HCHO adsorbed on Mo(110) precovered with 1.1 PhMe per nm² (slab area 1.75 × 10⁻¹⁴ cm² per cell) was studied in optB88-vdW//rev-vdW-DF2 (remark: the same calculation in rev-vdW-DF2 missed its lab check on clean surfaces; the clean surface's cell may differ in width), where its ΔΔE_ads vs. clean surface (positive = weaker binding) equals -0.01 eV.